Computed values

According to HSE06 hybrid DFT, Fe_Mn in rutile manganese(II) fluoride (P4_2/mnm) (on 1 of 8 sublattice sites) (remark: doubtful) has a theoretical max. energy gap near EF of 3.594 eV. As measured, undoped MnF2 (rutile, P42/mnm) has a band gap of 9.0 eV.